Relaxed structures from a DFT study of Y at the coincidence interface of Cu(111) with Ru(0001)

They can include metastable forms and reference structures, such as a clean host or a free molecule. Learned potentials proposed many of the starting structures, and made any amorphous part.

A periodic cell (Cu90Ru48Y), relaxed in r2SCAN with the first 25 atoms held:
139
Lattice="8.8487 2.1895 0 -6.3205 6.5684 0 0 0 23.3596" pbc="T T T"
Ru 1.865 1.82 19.224
Ru -0.64 2.51 19.224
Ru 6.286 2.876 19.211
Ru 3.736 3.631 19.201
Ru 1.248 4.398 19.211
Ru -1.245 5.075 19.206
Ru 5.706 5.415 19.201
Ru -3.764 5.81 19.211
Ru 3.176 6.228 19.201
Ru -6.305 6.564 19.224
Ru 0.625 6.946 19.206
Ru -1.931 7.631 19.206
Cu 0.414 1.442 21.442
Cu 3.009 1.428 21.478
Cu 5.542 1.465 21.459
Cu 1.751 3.516 21.503
Cu -0.872 3.696 21.478
Cu 6.797 3.752 21.503
Cu 0.398 5.747 21.459
Cu -4.779 5.815 21.503
Cu -2.171 5.871 21.459
Cu 1.633 7.959 21.478
Cu 4.341 3.645 21.597
Cu -3.459 3.742 21.597
Cu 2.886 5.696 21.597
Cu 1.689 0.743 0.157
Cu -2.122 2.925 0.212
Cu 0.39 2.9 0.157
Cu 2.967 2.906 0.213
Cu 5.528 2.897 0.223
Cu 8.02 2.886 0.157
Cu -3.395 5.147 0.222
Cu -0.879 5.103 0.178
Cu 1.645 5.053 0.223
Cu -2.089 7.307 0.178
Cu 0.425 7.255 0.178
Cu 2.934 7.266 0.212
Cu 4.209 5.095 0.275
Cu -0.851 2.151 2.223
Cu 1.665 2.197 2.223
Cu 6.765 2.16 2.242
Cu 0.393 4.357 2.243
Cu -5.873 6.564 2.223
Cu -3.367 6.585 2.242
Cu -0.842 6.557 2.228
Cu 4.223 2.19 2.25
Cu -2.123 4.369 2.251
Cu 2.94 4.366 2.286
Cu 5.481 4.361 2.285
Cu 1.692 6.543 2.251
Cu 4.217 6.565 2.285
Cu 0.426 1.45 4.298
Cu 2.919 1.49 4.257
Cu 5.485 1.452 4.275
Cu -3.366 3.632 4.337
Cu -0.855 3.589 4.26
Cu 4.211 3.642 4.338
Cu 6.743 3.613 4.319
Cu 1.668 3.655 4.32
Cu -4.606 5.84 4.318
Cu -2.105 5.828 4.276
Cu 0.428 5.826 4.277
Cu 2.96 5.833 4.339
Cu 1.743 8.03 4.258
Cu -0.834 5.015 6.247
Cu -2.173 7.335 6.244
Cu 0.509 7.336 6.245
Cu 1.683 0.739 6.366
Cu -2.109 2.861 6.381
Cu 0.422 2.895 6.369
Cu 2.919 2.948 6.38
Cu 5.469 2.878 6.394
Cu 8.035 2.915 6.369
Cu -3.323 5.102 6.392
Cu 1.673 5.135 6.395
Cu 4.223 5.1 6.401
Cu 3.01 7.307 6.382
Cu 6.786 2.328 8.439
Cu 0.536 4.279 8.439
Cu -3.496 6.519 8.432
Y -0.83 6.569 8.441
Cu 1.688 2.143 8.476
Cu -0.791 2.201 8.479
Cu 4.092 2.285 8.45
Cu -2.114 4.213 8.451
Cu 5.438 4.332 8.477
Cu 2.947 4.439 8.477
Cu 4.288 6.54 8.476
Cu -5.92 6.591 8.478
Cu 1.848 6.628 8.456
Cu 2.927 1.292 10.52
Cu -0.674 3.698 10.53
Cu 1.578 8.141 10.53
Cu 0.433 1.454 10.598
Cu 5.349 1.63 10.553
Cu -3.34 3.567 10.581
Cu 1.765 3.623 10.556
Cu 4.135 3.673 10.58
Cu 6.734 3.73 10.557
Cu -2.155 5.635 10.555
Cu -4.674 5.776 10.553
Cu 0.638 5.89 10.565
Cu 3.019 5.894 10.586
Ru 1.474 0.365 12.817
Ru 3.399 2.19 12.828
Ru 0.818 2.881 12.817
Ru 7.817 3.242 12.816
Ru -1.722 3.632 12.828
Ru 5.295 3.995 12.831
Ru 2.731 4.691 12.831
Ru 4.61 6.562 12.832
Ru 2.11 7.234 12.828
Ru 0.17 5.402 12.884
Ru -2.341 6.228 12.888
Ru -0.369 7.988 12.883
Ru 1.894 1.808 14.945
Ru -0.643 2.529 14.944
Ru 6.32 2.901 14.942
Ru 1.264 4.349 14.946
Ru -1.284 5.078 14.95
Ru -3.804 5.815 14.946
Ru -1.899 7.656 14.948
Ru 2.528 8.729 14.947
Ru 3.789 3.634 14.963
Ru 5.676 5.447 14.962
Ru 3.161 6.176 14.965
Ru 0.641 6.901 14.95
Ru 3.363 2.168 17.103
Ru 0.833 2.901 17.102
Ru 7.789 3.257 17.102
Ru -1.689 3.624 17.103
Ru 5.257 3.984 17.12
Ru 2.729 4.731 17.119
Ru 0.201 5.456 17.085
Ru -2.317 6.185 17.087
Ru 4.639 6.547 17.12
Ru -4.845 6.915 17.103
Ru 2.103 7.28 17.103
Ru -0.428 8.002 17.086

A slab (Cu91Ru48Y), relaxed in r2SCAN with the first 25 atoms held:
140
Lattice="8.8487 2.1895 0 -6.3205 6.5684 0 0 0 34.05" pbc="T T F"
Ru 1.866 1.82 12.896
Ru -0.639 2.51 12.896
Ru 6.286 2.876 12.884
Ru 3.737 3.631 12.874
Ru 1.248 4.398 12.884
Ru -1.245 5.075 12.879
Ru 5.706 5.415 12.874
Ru -3.764 5.81 12.884
Ru 3.176 6.228 12.874
Ru -6.305 6.564 12.896
Ru 0.625 6.947 12.879
Ru -1.93 7.631 12.879
Cu 0.414 1.442 15.114
Cu 5.542 1.466 15.132
Cu 0.399 5.747 15.132
Cu -2.17 5.871 15.132
Cu 3.009 1.429 15.15
Cu 1.751 3.516 15.176
Cu -0.872 3.696 15.15
Cu 6.798 3.752 15.176
Cu -4.779 5.815 15.176
Cu 1.633 7.959 15.15
Cu 4.342 3.646 15.269
Cu -3.458 3.742 15.269
Cu 2.887 5.697 15.269
Y 0.434 1.433 4.307
Ru 3.355 2.173 6.482
Ru 0.843 2.951 6.484
Ru 7.737 3.251 6.485
Ru -1.694 3.623 6.483
Ru 5.251 3.99 6.505
Ru 2.727 4.734 6.505
Ru 0.205 5.459 6.499
Ru -2.326 6.178 6.5
Ru 4.632 6.547 6.504
Ru -4.818 6.879 6.486
Ru 2.101 7.284 6.482
Ru -0.438 8.013 6.499
Ru 1.888 1.809 8.627
Ru -0.644 2.537 8.628
Ru 6.306 2.901 8.64
Ru 3.776 3.631 8.594
Ru 1.257 4.365 8.639
Ru -1.27 5.084 8.587
Ru 5.681 5.45 8.592
Ru -3.799 5.816 8.64
Ru 3.154 6.191 8.593
Ru 0.626 6.921 8.586
Ru -1.913 7.646 8.588
Ru 2.519 8.737 8.628
Ru 0.198 5.465 10.75
Ru -2.314 6.186 10.749
Ru -0.433 8.001 10.75
Ru 3.363 2.171 10.774
Ru 0.832 2.905 10.778
Ru 7.787 3.263 10.779
Ru -1.692 3.631 10.774
Ru 5.252 3.993 10.784
Ru 2.733 4.735 10.783
Ru 4.635 6.545 10.784
Ru -4.849 6.917 10.778
Ru 2.099 7.281 10.774
Cu 1.682 0.729 17.213
Cu 0.393 2.889 17.213
Cu 8.016 2.883 17.213
Cu -0.877 5.096 17.23
Cu 0.42 7.249 17.229
Cu -2.094 7.295 17.229
Cu -2.122 2.916 17.258
Cu 2.962 2.894 17.258
Cu 5.521 2.888 17.27
Cu 1.644 5.047 17.27
Cu -3.395 5.136 17.271
Cu 4.206 5.087 17.315
Cu 2.929 7.26 17.258
Cu 6.75 2.15 19.31
Cu -0.855 2.154 19.3
Cu 1.67 2.17 19.299
Cu 4.213 2.168 19.315
Cu 0.392 4.344 19.31
Cu 2.933 4.349 19.333
Cu 5.475 4.348 19.333
Cu -2.125 4.358 19.316
Cu -5.899 6.544 19.3
Cu -0.852 6.542 19.304
Cu 1.676 6.532 19.315
Cu -3.378 6.564 19.311
Cu 4.205 6.55 19.333
Cu 0.409 1.427 21.37
Cu 2.936 1.434 21.376
Cu 5.468 1.427 21.375
Cu -3.383 3.616 21.387
Cu -0.861 3.612 21.375
Cu 1.666 3.616 21.379
Cu 4.201 3.617 21.387
Cu 6.733 3.611 21.379
Cu -4.645 5.812 21.38
Cu -2.12 5.809 21.376
Cu 0.406 5.804 21.375
Cu 2.937 5.806 21.387
Cu 1.679 7.993 21.376
Cu 1.67 0.698 23.441
Cu -2.123 2.883 23.445
Cu 0.404 2.884 23.441
Cu 2.932 2.887 23.445
Cu 5.463 2.884 23.444
Cu 7.992 2.884 23.441
Cu -3.386 5.076 23.444
Cu -0.86 5.074 23.44
Cu 1.668 5.075 23.444
Cu 4.198 5.075 23.449
Cu -2.123 7.266 23.44
Cu 0.407 7.264 23.439
Cu 2.935 7.265 23.445
Cu -0.861 2.147 25.5
Cu 1.666 2.148 25.5
Cu 4.195 2.148 25.5
Cu 6.724 2.147 25.499
Cu -2.125 4.337 25.5
Cu 0.402 4.337 25.499
Cu 2.93 4.337 25.503
Cu 5.459 4.336 25.503
Cu -5.917 6.527 25.5
Cu -3.389 6.528 25.499
Cu -0.861 6.527 25.497
Cu 1.667 6.527 25.5
Cu 4.196 6.527 25.503
Cu 0.402 1.415 27.543
Cu 2.931 1.415 27.541
Cu 5.459 1.415 27.541
Cu -3.389 3.604 27.544
Cu -0.861 3.604 27.542
Cu 1.666 3.605 27.543
Cu 4.195 3.604 27.544
Cu 6.723 3.604 27.543
Cu -4.653 5.794 27.543
Cu -2.125 5.794 27.541
Cu 0.403 5.794 27.541
Cu 2.931 5.794 27.544
Cu 1.667 7.983 27.542

A slab (Cu91Ru48Y), relaxed in r2SCAN with the first 25 atoms held:
140
Lattice="8.8487 2.1895 0 -6.3205 6.5684 0 0 0 34.05" pbc="T T F"
Ru 1.866 1.82 12.896
Ru -0.639 2.51 12.896
Ru 6.286 2.876 12.884
Ru 3.737 3.631 12.874
Ru 1.248 4.398 12.884
Ru -1.245 5.075 12.879
Ru 5.706 5.415 12.874
Ru -3.764 5.81 12.884
Ru 3.176 6.228 12.874
Ru -6.305 6.564 12.896
Ru 0.625 6.947 12.879
Ru -1.93 7.631 12.879
Cu 0.414 1.442 15.114
Cu 5.542 1.466 15.132
Cu 0.399 5.747 15.132
Cu -2.17 5.871 15.132
Cu 3.009 1.429 15.15
Cu 1.751 3.516 15.176
Cu -0.872 3.696 15.15
Cu 6.798 3.752 15.176
Cu -4.779 5.815 15.176
Cu 1.633 7.959 15.15
Cu 4.342 3.646 15.269
Cu -3.458 3.742 15.269
Cu 2.887 5.697 15.269
Y 6.308 2.898 4.318
Ru -1.005 1.089 6.478
Ru 3.359 2.174 6.495
Ru 0.835 2.895 6.502
Ru -1.698 3.626 6.497
Ru 5.211 4.04 6.481
Ru 2.728 4.736 6.505
Ru 0.191 5.451 6.5
Ru -2.326 6.178 6.5
Ru 4.616 6.548 6.505
Ru -4.853 6.926 6.503
Ru 2.097 7.283 6.496
Ru -0.452 7.948 6.474
Ru 1.88 1.806 8.611
Ru -0.646 2.541 8.626
Ru 6.309 2.901 8.611
Ru 3.777 3.626 8.618
Ru 1.255 4.361 8.601
Ru -1.273 5.092 8.597
Ru 5.683 5.455 8.62
Ru -3.804 5.819 8.601
Ru 3.155 6.183 8.602
Ru 0.631 6.917 8.613
Ru -1.915 7.651 8.612
Ru 2.519 8.733 8.626
Ru 3.361 2.171 10.773
Ru 0.835 2.909 10.778
Ru 7.784 3.262 10.777
Ru -1.691 3.629 10.775
Ru 5.254 3.989 10.784
Ru 2.725 4.736 10.785
Ru 0.201 5.459 10.751
Ru -2.321 6.183 10.751
Ru 4.634 6.552 10.786
Ru -4.845 6.915 10.779
Ru 2.099 7.283 10.775
Ru -0.433 8.005 10.751
Cu 1.682 0.729 17.213
Cu 0.393 2.89 17.213
Cu 8.016 2.883 17.213
Cu -0.877 5.096 17.229
Cu 0.42 7.249 17.229
Cu -2.093 7.296 17.229
Cu -2.121 2.917 17.258
Cu 2.962 2.894 17.258
Cu 5.521 2.888 17.27
Cu 1.644 5.048 17.27
Cu -3.395 5.136 17.271
Cu 4.207 5.087 17.314
Cu 2.929 7.261 17.258
Cu -0.855 2.155 19.299
Cu 1.67 2.171 19.299
Cu 4.214 2.169 19.316
Cu 6.75 2.15 19.309
Cu 0.392 4.345 19.309
Cu 5.476 4.348 19.333
Cu -2.124 4.358 19.316
Cu 2.933 4.35 19.332
Cu -5.899 6.545 19.299
Cu -0.852 6.543 19.304
Cu 1.676 6.533 19.315
Cu -3.378 6.565 19.31
Cu 4.205 6.55 19.333
Cu 0.409 1.428 21.369
Cu 2.936 1.435 21.375
Cu 5.468 1.427 21.375
Cu -3.383 3.617 21.387
Cu -0.86 3.613 21.375
Cu 1.667 3.617 21.378
Cu 4.201 3.618 21.387
Cu 6.733 3.612 21.379
Cu -4.644 5.812 21.379
Cu -2.12 5.81 21.375
Cu 0.407 5.805 21.375
Cu 2.937 5.807 21.387
Cu 1.68 7.994 21.375
Cu 1.67 0.699 23.44
Cu -2.122 2.884 23.444
Cu 0.404 2.885 23.44
Cu 2.933 2.888 23.444
Cu 5.463 2.886 23.444
Cu 7.992 2.885 23.44
Cu -3.386 5.077 23.443
Cu -0.859 5.075 23.439
Cu 1.668 5.076 23.443
Cu 4.198 5.076 23.448
Cu -2.122 7.267 23.439
Cu 0.407 7.265 23.439
Cu 2.936 7.266 23.444
Cu -0.861 2.148 25.499
Cu 1.667 2.149 25.499
Cu 4.195 2.149 25.499
Cu 6.725 2.148 25.498
Cu -2.125 4.338 25.499
Cu 0.402 4.338 25.498
Cu 2.931 4.339 25.502
Cu 5.46 4.338 25.502
Cu -5.917 6.528 25.499
Cu -3.389 6.529 25.498
Cu -0.861 6.528 25.497
Cu 1.668 6.528 25.499
Cu 4.196 6.528 25.502
Cu 0.403 1.416 27.541
Cu 2.931 1.416 27.541
Cu 5.46 1.416 27.54
Cu -3.389 3.605 27.543
Cu -0.861 3.605 27.541
Cu 1.667 3.606 27.542
Cu 4.196 3.605 27.543
Cu 6.724 3.605 27.542
Cu -4.653 5.795 27.542
Cu -2.125 5.795 27.54
Cu 0.403 5.795 27.54
Cu 2.931 5.795 27.543
Cu 1.667 7.984 27.541

A slab (Cu90Ru48Y), relaxed in r2SCAN with the first 25 atoms held:
139
Lattice="8.8487 2.1895 0 -6.3205 6.5684 0 0 0 34.05" pbc="T T F"
Ru 1.866 1.82 12.896
Ru -0.639 2.51 12.896
Ru 6.286 2.876 12.884
Ru 3.737 3.631 12.874
Ru 1.248 4.398 12.884
Ru -1.245 5.075 12.879
Ru 5.706 5.415 12.874
Ru -3.764 5.81 12.884
Ru 3.176 6.228 12.874
Ru -6.305 6.564 12.896
Ru 0.625 6.947 12.879
Ru -1.93 7.631 12.879
Cu 0.414 1.442 15.114
Cu 5.542 1.466 15.132
Cu 0.399 5.747 15.132
Cu -2.17 5.871 15.132
Cu 3.009 1.429 15.15
Cu 1.751 3.516 15.176
Cu -0.872 3.696 15.15
Cu 6.798 3.752 15.176
Cu -4.779 5.815 15.176
Cu 1.633 7.959 15.15
Cu 4.342 3.646 15.269
Cu -3.458 3.742 15.269
Cu 2.887 5.697 15.269
Ru 3.357 2.173 6.508
Ru 0.828 2.9 6.509
Ru 7.785 3.263 6.508
Ru -1.699 3.627 6.508
Ru 5.254 3.995 6.511
Ru 2.727 4.726 6.511
Ru 0.199 5.454 6.505
Ru -2.33 6.185 6.505
Ru 4.625 6.549 6.511
Ru -4.856 6.917 6.509
Ru 2.099 7.28 6.508
Ru -0.433 8.009 6.506
Ru 1.885 1.807 8.613
Ru -0.643 2.535 8.613
Ru 6.309 2.902 8.607
Ru 3.78 3.632 8.605
Ru 1.255 4.361 8.607
Ru -1.274 5.088 8.6
Ru 5.677 5.453 8.605
Ru -3.803 5.819 8.606
Ru 3.152 6.186 8.604
Ru 0.624 6.916 8.599
Ru -1.908 7.646 8.6
Ru 2.519 8.74 8.613
Ru 3.361 2.171 10.775
Ru 0.833 2.907 10.781
Ru 7.785 3.262 10.781
Ru -1.691 3.63 10.776
Ru 5.255 3.99 10.789
Ru 2.728 4.734 10.787
Ru 0.201 5.462 10.754
Ru -2.318 6.185 10.754
Ru 4.636 6.55 10.787
Ru -4.848 6.915 10.78
Ru 2.1 7.283 10.775
Ru -0.432 8.005 10.754
Cu 1.683 0.729 17.214
Cu 0.393 2.889 17.213
Cu 8.016 2.883 17.212
Cu -0.878 5.096 17.23
Cu 0.419 7.249 17.23
Cu -2.094 7.296 17.23
Cu -2.122 2.918 17.258
Cu 2.962 2.894 17.256
Cu 5.521 2.888 17.27
Cu 1.644 5.048 17.268
Cu -3.395 5.136 17.272
Cu 4.206 5.087 17.313
Cu 2.929 7.26 17.258
Cu -0.854 2.156 19.298
Cu 1.672 2.17 19.297
Cu 4.213 2.17 19.315
Cu 6.75 2.15 19.309
Cu 0.393 4.345 19.308
Cu -2.123 4.36 19.32
Cu 2.933 4.351 19.329
Cu 5.476 4.351 19.331
Cu -5.898 6.544 19.298
Cu -0.853 6.542 19.308
Cu 1.674 6.532 19.313
Cu 4.205 6.55 19.332
Cu -3.375 6.563 19.314
Cu 0.413 1.427 21.364
Cu 2.939 1.432 21.378
Cu 5.466 1.426 21.375
Cu -3.382 3.619 21.389
Cu -0.859 3.615 21.376
Cu 1.669 3.615 21.375
Cu 4.202 3.619 21.383
Cu 6.732 3.614 21.373
Cu -4.641 5.81 21.38
Cu -2.119 5.809 21.392
Cu 0.405 5.803 21.377
Cu 2.936 5.806 21.383
Cu 1.679 7.992 21.369
Cu 1.678 0.693 23.441
Cu -2.121 2.893 23.445
Cu 0.406 2.884 23.431
Cu 2.935 2.887 23.44
Cu 5.465 2.884 23.434
Cu 7.993 2.885 23.421
Cu 1.669 5.073 23.439
Cu 4.198 5.077 23.444
Cu 0.401 7.261 23.439
Cu 2.937 7.266 23.435
Cu -3.381 5.078 23.464
Cu -0.861 5.077 23.459
Cu -2.121 7.262 23.46
Cu -0.86 2.142 25.479
Cu 4.196 2.149 25.494
Cu 1.658 2.153 25.481
Cu 6.733 2.151 25.478
Cu 0.404 4.34 25.493
Cu 2.932 4.339 25.507
Cu 5.464 4.328 25.484
Cu -5.92 6.534 25.479
Cu 1.678 6.535 25.481
Cu 4.199 6.528 25.497
Cu -2.123 4.357 25.558
Cu -3.372 6.52 25.557
Cu -0.875 6.52 25.554
Cu 0.417 1.388 27.542
Cu 2.893 1.481 27.525
Cu 5.481 1.495 27.524
Cu -0.803 3.549 27.524
Cu 6.743 3.631 27.543
Cu 5.425 5.729 27.528
Cu -4.729 5.774 27.526
Cu 0.479 5.798 27.524
Cu 1.637 7.987 27.542
Cu 1.661 3.626 27.557
Cu 4.182 3.591 27.558
Cu 2.952 5.791 27.559
Y -2.123 5.797 28.452
